Simulation summary

Q: What does r2SCAN meta-GGA give for Cl trapped at a vacancy of Al in Al3Sc in Pm-3m, no. 221 (chlorine with 8 Al and 4 Sc in its coordination shell)?
A: The nearest Cl–Al separation is 2.80 angstrom, the nearest Cl–Sc separation is 2.88 angstrom and the Cl offset from the closest perfect-lattice Al position (a vacancy) is 0.38 angstrom.